Q: What does TPSS give for Ca3Mg3Ge2O2 (Fmm2)?
A: The density of electronic states g(E) within roughly 0.4 eV on either side of the Fermi level is 0.106 states/eV per atom.

Task: estimate the r²SCAN+SOC result for Ta3VPt4 (I4/mmm).
Answer: density of electronic states g(E) within roughly 0.4 eV on either side of the Fermi level 0.605 states/eV per atom and mixing energy relative to VPt and TaPt in the P4/mmm structure 5.324 meV/atom

Q: What does LAK give for Re7Os (P-6m2)?
A: The density of electronic states g(E) within roughly 0.4 eV on either side of the Fermi level is 0.723 states/eV per atom.

Task: estimate the r²SCAN result for NbB4 (C2/m).
Answer: density of electronic states g(E) within roughly 0.4 eV on either side of the Fermi level 0.285 states/eV per atom and highest Γ-point phonon frequency of the simulation cell 809.4 cm-1

Task: estimate the GGA-PBEsol result for β-PdZn (P4/mmm).
Answer: density of electronic states g(E) within roughly 0.4 eV on either side of the Fermi level 0.322 states/eV per atom, Drude plasma energy ħω_p averaged over directions 7.276 eV, intraband plasma energy for polarisation parallel to the basal plane 7.788 eV, Drude plasma energy ħω_p along the c axis 6.126 eV, direction-averaged resistivity scaling figure of merit (ρ_0λ) 9.270 10⁻¹⁶ Ω m² and product of resistivity and electron mean free path in the ab plane 7.877 10⁻¹⁶ Ω m²

Q: What does LDA give for B6Si (R-3m)?
A: The density of electronic states g(E) within roughly 0.4 eV on either side of the Fermi level is 0.136 states/eV per atom.

Q: What does WC give for La2LuY3Bi6 (C2/m)?
A: The density of electronic states g(E) within roughly 0.4 eV on either side of the Fermi level is 0.185 states/eV per atom.

Task: estimate the r²SCAN result for TaAu (P4/mmm).
Answer: density of electronic states g(E) within roughly 0.4 eV on either side of the Fermi level 0.668 states/eV per atom and highest Γ-point phonon frequency of the simulation cell 163.6 cm-1